Q: What does MACE-MPA-0 (machine-learned potential) give for monoclinic TaMo$_{6}$Cr (space group Cm, #8)?
A: The volume per atom is 16 Å³ per atom.

Task: estimate the r2SCAN+D3(BJ) result for C5H5Cl3Ti (space group P21/m) (at 1 GPa).
Answer: CBM effective mass 4.27 m_e

Task: estimate the PBEsol result for NbPdSi (space group Pnma) (+1% biaxial strain in the (001) plane).
Answer: volume per atom 15 Å³ per atom

Q: What does LAK give for cubic Ca$_{6}$VSO$_{7}$ (space group F-43m, #216) (remark: doubtful: the average over energy may be far from the value at the Fermi level itself, and can even change the other way)?
A: The near-Fermi-level density of states (DOS, window half-width ≈ 0.4 eV) is 0.274 states/eV per atom.

Task: estimate the BLYP result for tetragonal BaIrPb (space group P4/nmm, #129) (at 4 GPa).
Answer: near-Fermi-level density of states (DOS, window half-width ≈ 0.2 eV) 0.668 states/eV per atom

Task: estimate the HSE06 result for FeAsSe (space group P21/c).
Answer: calculated minimum direct band gap 1.430 eV and reciprocal of the direction-averaged inverse hole effective mass 0.820 m_e
Experimentally, FeAsSe (P21/c) has a band gap of 0.6 eV (arsenopyrite type, ceramic, thermal gap, from resistivity at 600-900 K, resistivity vs temperature).

Q: What does PBEsol give for orthorhombic V$_{11}$Ni (space group Immm, #71)?
A: The compression modulus is 201 GPa.

Q: What does MACE-MPA-0 (machine-learned potential) give for monoclinic Ca$_{2}$LaAsO$_{6}$ (space group P2$_{1}$/c, #14)?
A: The heat of formation is -2.7 eV/atom.